Simulation summary

trigonal MgZn5Se3Te3 in P3m1, No. 156 / vdW-DF-cx (remark: doubtful: the differences between the cells may be largely numerical noise or rounding) / electron effective mass: 0.12 m0
rhombohedral SrAl2TiO6 in R32, No. 155, P = 6 GPa / GLLB-SC (remark: doubtful) / electron effective mass: 3.30 m0
monoclinic Cu2PbO2 in C2/c, No. 15, -1.5% isotropic strain within the (010) plane / SCAN / electron effective mass: 0.41 m0
orthorhombic MgGeO2 in Cmc2_1, No. 36 / rev-vdW-DF2 / electron effective mass: 0.42 m0
trigonal Al3SbAs2 in P3m1, No. 156, -4.5% isotropic strain within the (0001) plane / GLLB-SC / electron effective mass: 0.32 m0
orthorhombic ordered Ta0.5Nb0.5N in Imm2, No. 44 / PW91 / electron effective mass: 0.48 m0
monoclinic ordered HfS1.2Se0.8 in Cm, No. 8, -1% isotropic strain within the (001) plane / rev-vdW-DF2 (remark: doubtful) / electron effective mass: 0.48 m0
orthorhombic SrPbZr2O6 in Pmm2, No. 25, keeping the SrPbTi2O6 lattice / GGA-PBE / electron effective mass: 0.69 m0
WS2 in P63/mmc, +1.5% uniaxial strain along [1-100], other dimensions held / PBE+D3(BJ) (remark: doubtful) / electron effective mass: 0.54 m0
MgSc2GeO6 in P21/c / r2SCAN+D3(BJ) / electron effective mass: 1.77 m0
Ba2ZrSnO6 in P4/mmm / GGA-PBEsol / electron effective mass: 0.40 m0
rock-salt BaS in Fm-3m, No. 225, +1.5% equibiaxial strain in (001), other strain components zero / r²SCAN (remark: doubtful) / electron effective mass: 0.44 m0
BaZn2F6 in P-3m1 / GLLB-SC / electron effective mass: 0.85 m0
orthorhombic ordered Mg0.25Cd0.75Se in Amm2, No. 38, uniaxial strain ∥ [100]: -3% / GGA-PBE / electron effective mass: 0.09 m0
monoclinic MgSnZn2O4 in Cm, No. 8, uniaxial strain ∥ [001]: +3% / LDA / electron effective mass: 0.22 m0
trigonal Cu2ScAlO4 in P-3m1, No. 164 / GGA-PBE / electron effective mass: 0.59 m0
Ge2NF in Aem2 / GLLB-SC / electron effective mass: 0.34 m0
rhombohedral ordered ZnS0.5Se0.5 in R3m, No. 160 / GGA-PBEsol / electron effective mass: 0.13 m0
monoclinic ordered HfGe0.5Si0.5O4 in Pm, No. 6 / SCAN / electron effective mass: 0.50 m0
rhombohedral InAlO3 in R-3c, No. 167 / GGA-PBEsol / electron effective mass: 0.28 m0
monoclinic Sc2O3 in C2/m, No. 12 / rev-vdW-DF2 (remark: doubtful) / electron effective mass: 2.55 m0
trigonal ordered W0.75Mo0.25S1.5Se0.5 in P3m1, No. 156, uniaxial strain ∥ [11-20]: -1.5% / PBE+D3(BJ) (remark: doubtful) / electron effective mass: 0.55 m0
Ge2ZrHfO6 in Pmm2 / mBJ / electron effective mass: 0.52 m0
tetragonal ordered Hf0.5Zr0.25Ti0.25O2 in P-42m, No. 111, +1.5% strain along [100], no Poisson relaxation / LDA (remark: doubtful) / electron effective mass: 2.06 m0
monoclinic ordered Mg0.5Zn0.5WO4 in P2, No. 3 / GGA-PBEsol / electron effective mass: 1.68 m0
TaNbP2O10 in Pm / TPSS (remark: doubtful) / electron effective mass: 8.23 m0
rhombohedral MgScGaO4 in R3m, No. 160, +3% equibiaxial strain in (0001), other strain components zero / r²SCAN / electron effective mass: 0.42 m0
tetragonal InSi2VO8 in I-4m2, No. 119 / GGA-PBE / electron effective mass: 2.17 m0
InGaO3 in Cm / mBJ / electron effective mass: 0.33 m0
In4Te2SeS in P3m1, -3% biaxial strain in the (0001) plane / LDA / electron effective mass: 0.06 m0
monoclinic ordered Ga0.5Al0.5Sb in Cm, No. 8, uniaxial strain ∥ [100]: +3.6% / GGA-PBE / electron effective mass: 0.04 m0
trigonal SnSi5C6 in P3m1, No. 156, P = 6 GPa / r²SCAN / electron effective mass: 0.42 m0